Computed values

Q: What does r2SCAN+rVV10 give for Y4AlTe3 [Cmmm, no. 65]?
A: The states at Fermi level with spin-orbit coupling is 0.43 per eV per atom.

Q: What does DFT-r2SCAN give for SrNp4O12 [C2/m, no. 12]?
A: The states at Fermi level with spin-orbit coupling is 0.11 per eV per atom.